Task: estimate the DFT-LDA result for monoclinic MgZn<sub>4</sub>HgO<sub>6</sub> (No. 5) (remark: doubtful: the cell and its end members may not have kept one structure).
Answer: alloy formation enthalpy from the C2/m parent compounds Mg<sub>5</sub>HgO<sub>6</sub> and Zn<sub>5</sub>HgO<sub>6</sub> -1.784 meV/atom